With rev-vdW-DF2//r2SCAN+rVV10, we obtain for the reaction Cl* → Cl(g) (desorption of a radical) at a surface Si atom on otherwise H-covered 4H-SiC(0001) (a neighbouring Si bears H, 0.98 nm² cell) (remark: not checked against measurements) a desorption energy of 4.80 eV. With rev-vdW-DF2//r2SCAN+rVV10, we obtain for the reaction C2H5* → C2H5(g) (desorption of a radical) at a surface Ga atom at the trench's edge on β2(2×4) GaAs (001) slab with an otherwise bare surface (a neighbouring As bears nothing, 2.55 nm² cell) (remark: not checked against measurements) a desorption energy of 1.44 eV. Calculations on the reaction CH3* → CH3(g) (desorption of a radical) at a surface Si atom at a step's edge on stepped 4H-SiC(000-1) surface with bilayer steps, H-terminated except at the reaction site (a neighbouring Si bears H, 2.62 nm² cell) with r2SCAN+rVV10 (remark: not checked against measurements) yield a desorption energy of 3.53 eV. With r2SCAN+rVV10, we obtain for the reaction H* → H(g) (desorption of a radical) at a surface In atom on otherwise unpassivated InP(110) surface (a neighbouring P bears nothing, 1.47 nm² cell) (remark: not checked against measurements) a desorption energy of 1.36 eV.